Gd2ZnSb4 (space group P-4m2) | r²SCAN+rVV10 | DOS at EF: 0.30 per eV per atom
monoclinic TaCa₂Na₃O₆ (space group C2/m, no. 12) | r2SCAN | effective electron mass m*e (∥ [101]): 0.90 m_0 | effective mass of electrons along the crystallographic b axis: 1.2 m_0 | effective electron mass m*e (∥ [101̄]): 2.1 m_0
tetragonal ZnNi₆Cr (space group P4/mmm, no. 123) | r2SCAN | incompressibility: 195 GPa
Li3ScCd4 (space group P4/mmm) | r2SCAN | site-projected magnetic moment of Sc: 0.27 Bohr magnetons